First-principles data

| compound | space group | functional | formation energy per atom [eV atom⁻¹] |
|---|---|---|---|
| cubic SrVO3 | Pm-3m | rMS-RPBEl | -2.59 |
| TaIr₃Al₂ | P6₃/mmc, No. 194 | HSE06 | -0.93 |
| Pd₂AgSn | P4/mmm, No. 123 | MACE-MPA-0 (machine-learned potential) | -0.35 |
| L12 PdCu₃ | - | LDA | -0.08 |